Computed values

* Ta5VC2N4 (space group Cm): DFT (r2SCAN) N(E) within ~0.4 eV of EF 0.214 states/eV per atom
* HfZrSi2 (space group P21/m), (001) in-plane biaxial strain of -0.5%: WC N(E) within ~0.2 eV of EF 0.237 states/eV per atom, energy relative to the unstrained structure 0.784 meV/atom, mean in-plane normal stress in the tension-positive convention -1.459 GPa